Calculated properties

Task: estimate the r2SCAN+rVV10 result for interstitial Cu in CdIn2Zr2S8 in Imm2 (remark: may include the filling of a band).
Answer: binding energy of one added Cu atom 0.06 eV

Task: estimate the r2SCAN meta-GGA result for GaP2Te4Zr4 (001) in #10.
Answer: surface energy 0.14 J/m²

Q: What does GGA-PBEsol give for AsC2Na3 in #166?
A: The bulk modulus is 41 GPa.

Task: estimate the HSE06 hybrid DFT result for B2O6Te in #148.
Answer: calculated band gap 5.16 eV

Q: What does HSE06 hybrid DFT give for Zn2InAl3Se8 (zinc indium aluminum selenide) in #1?
A: The calculated band gap is 2.86 eV.

Q: What does r2SCAN meta-GGA give for Ge3N12Ti14 in #187?
A: The energy of formation is -1.67 eV per atom.

Q: What does r2SCAN meta-GGA give for a (001) slab of RbAg7Bi8F32 (rubidium silver bismuth fluoride) in #123?
A: The surface energy is 0.49 J/m².

Task: estimate the HSE06 hybrid DFT result for CuInZrS3 in Pnma.
Answer: calculated band gap 1.11 eV

Q: What does r2SCAN meta-GGA give for Mo3GaSi5 in C2?
A: The density is 6.76 g/cm³, the energy above competing phases is 19 meV/atom, the cohesive energy is 5.19 eV/atom and the states at Fermi level is 0.28 per eV per atom.

Task: estimate the r2SCAN meta-GGA result for ZnGe2 (zinc germanide) in #63.
Answer: volume 21.2 Å³ per atom

Q: What does a learned potential, on slabs that it relaxed and DFT didn't give for intermetallic LaPtGa in #62?
A: The mean surface energy of the equilibrium shape, from slabs that a learned potential relaxed and DFT didn't is 1.31 J/m², the share of the equilibrium shape on its main form of face, from slabs that a learned potential relaxed and DFT didn't is 33 %, the flatness of the equilibrium shape, from slabs that a learned potential relaxed and DFT didn't is 1.15, the elongation of the equilibrium shape, from slabs that a learned potential relaxed and DFT didn't is 1.07 and the sphericity of the equilibrium shape, from slabs that a learned potential relaxed and DFT didn't is 0.95.

Task: estimate the DFT-LDA result for Hf2N8NbSc2Zr3 in #65.
Answer: bulk modulus 285 GPa

Task: estimate the r2SCAN meta-GGA result for AlB2-type B2Y in #191.
Answer: bulk modulus 167 GPa

Q: What does r2SCAN meta-GGA give for Zr2TlC in P63/mmc?
A: The volume is 18.6 Å³ per atom.

Task: estimate the HSE06 hybrid DFT result for SrCa5W2O12 (strontium calcium tungsten oxide) in #146.
Answer: density 5.22 g/cm³ and energy above competing phases 41 meV/atom

Q: What does r2SCAN meta-GGA give for intermetallic Ti16Ru15Ag in #225?
A: The energy of formation is -0.76 eV per atom.